First-principles data

We ran ωB97M-V//ωB97X-D3(BJ) on gaseous SiCl(NH2)3 (name: triaminochlorosilane) (remark: the ion is at best metastable) and found that its Si 3p share of the extra electron's orbital in the fragmented anion is 37 %, its N 2p share of the extra electron's orbital in the fragmented anion is 28 %, its Si 3s share of the extra electron's orbital in the fragmented anion is 19 %, its H 1s share of the extra electron's orbital in the fragmented anion is 5 %, its share of the extra electron's orbital in the fragmented anion that lies outside the free atoms' occupied shells is 8 % and its root-mean-square radius of the extra electron's orbital in the fragmented anion is 1.9 Å.